Formula & Symmetry & Theory & Remark & Result \\
\hline
tetragonal AlCuPt$_2$ & P4/mmm & HSE12 & without LO-TO splitting & highest phonon wavenumber at q = 0 (without LO–TO splitting) 245 1/cm \\
tetragonal Mg$_2$SbH & P4/nmm & PET-MAD-S 1.6 (machine-learned potential) & without LO-TO splitting & highest phonon wavenumber at q = 0 (without LO–TO splitting) 1174 1/cm \\
Ag2CdSnSe4 & I-42m & PET-OMAD-S (machine-learned potential) & - & directionally averaged lattice thermal conductivity κ$_L$ at 300 K 0.855 W m⁻¹ K⁻¹; lattice thermal conductivity perpendicular to the c axis at 300 K 0.846 W m⁻¹ K⁻¹; phonon thermal conductivity along the c-axis at 300 K 0.874 W m⁻¹ K⁻¹; mean κ$_{lat}$ of the monoisotopic crystal at T = 300 K 0.857 W m⁻¹ K⁻¹ \\
tetragonal GaCd$_2$NaO$_4$ & I-42m & GGA-PBEsol & - & V/N 14.6 Å3/atom \\